Simulation summary

Q: What does PBEsol give for RuCo3Ni3 [R3m]?
A: The net magnetization is 0.88 μ_B/atom.

Task: estimate the rev-vdW-DF2 result for CoF$_{6}$Ge$_{2}$ [P$\bar{1}$].
Answer: net magnetization 0.33 μ_B/atom

Q: What does PBEsol give for MnTeS2 [R-3m] (+2% biaxial strain in the (0001) plane, other dimensions held)?
A: The net magnetization is 0.53 μ_B/atom.

Task: estimate the PBEsol result for rutile MnO$_{2}$ (biaxial ε$_{∥}$ = -0.75%, (001) plane).
Answer: net magnetization 0.00 μ_B/atom

Task: estimate the N12 result for MgO$_{4}$V$_{2}$ [I4$_{1}$/amd].
Answer: net magnetization 0.00 μ_B/atom

Q: What does PBEsol give for CaMnO$_{2}$ [P4/mmm] (remark: not the ground state)?
A: The net magnetization is 0.81 μ_B/atom.

In experiments on AlCo2Ti (Fm-3m), the saturation moment per atom is 0.175 μB (L2_1).
Q: What does r2SCAN-L give for Heusler AlCo$_{2}$Ti?
A: The net magnetization is 0.25 μ_B/atom.

Q: What does PBEsol give for Eu$_{2}$SeSnTe$_{2}$ [Immm]?
A: The net magnetization is 2.32 μ_B/atom.